First-principles data

formula & space group & case & method & remark & result & observed \\
\hline
aluminum arsenide(110) surface & - & 10.1 Å thin film & LDA & - & calculated band gap 0.78 eV & bulk AlAs (F-43m): band gap 2.2 eV (0 K) \\
trigonal SnSi$_7$ & No. 156 & P$_{\mathrm{Si}}$ (site 1 of 7), 1 out of 28 & PBEsol & - & mean density of states in a window of roughly ±0.4 eV centred on E$_F$ 0.169 states/eV per atom & - \\
trigonal NiCo$_2$Si$_6$(10$\bar{1}$0) surface & No. 164 & 9.8 Å thin film & LDA & - & mean density of states in a window of roughly ±0.2 eV centred on E$_F$ 0.433 states/eV per atom & - \\
monoclinic Hf$_4$CN$_3$ & No. 12 & - & PET-OMat-S (machine-learned potential) & without LO-TO splitting & highest-frequency Γ mode without LO–TO splitting 617 cm⁻¹ & - \\
TiSn3Se8 & P-3m1 & neutral Se vacancy (site 1 of 4), 36-atom cell & r2SCAN0 & - & calculated widest band gap in the vicinity of the Fermi level 1.376 eV; calculated occupied-unoccupied gap 1.376 eV & - \\
monoclinic calcium bromide chloride & No. 10 & - & HSE06@PBE & - & calculated band gap 6.39 eV & - \\
Sc4Se3Te3 & P1 & neutral Te vacancy (site 1 of 2), 30-atom cell & HSE06 & - & calculated widest band gap in the vicinity of the Fermi level 1.082 eV; calculated occupied-unoccupied gap 0.353 eV & - \\
(11-20)-oriented Cd4SSeTe2 surface & R3m & 11.0 Å film & r2SCAN & - & electron affinity 4.09 eV & - \\
nitratine (sodium nitrate) & - & Zn$_{\mathrm{Na}}$, 1 out of 8 & PBEsol & doubtful: the moment doesn't fit the electron count, so bands are partly filled on this k-mesh & calculated widest band gap in the vicinity of the Fermi level 2.795 eV; calculated occupied-unoccupied gap 0.000 eV & - \\
Mg2Ti3O8 & C2/m & - & PBEsol & doubtful: it includes the strain energy of another functional's geometry & formation enthalpy -3.04 eV/atom & - \\
tetragonal Li$_2$NaPS$_4$ & No. 82 & As$_{\mathrm{S}}$, 1 out of 16 & PBE & - & cell parameter a 5.678 Å; cell length c 11.15 Å; mean distance between the dopant and the closest atom 2.275 Å; lattice volume change on a per-atom basis 1.134 % & - \\
NaBi & P4/mmm & (110) surface, 9.6 Å film & r2SCAN+rVV10 & - & work function Φ 3.02 eV & - \\
rhombohedral Sn$_2$GeSi & No. 160 & neutral Si$_{\mathrm{Sn}}$ (next to 1 Si and 3 Sn), 28-atom supercell, referenced to the pure elements & PBE & - & E$_f$ -0.13 eV & - \\
orthorhombic SnGeSe$_2$ & No. 26 & - & LDA & - & effective mass of electrons 0.24 m_0 & - \\
Pb2HfTiO6 & P4/mmm & - & WC & doubtful: it includes the strain energy of another functional's geometry & formation enthalpy -2.55 eV/atom & - \\
triclinic ZnMg$_3$Si$_4$N$_8$ & No. 1 & - & PBE & doubtful: it includes the strain energy of another functional's geometry & formation enthalpy -1.08 eV/atom & - \\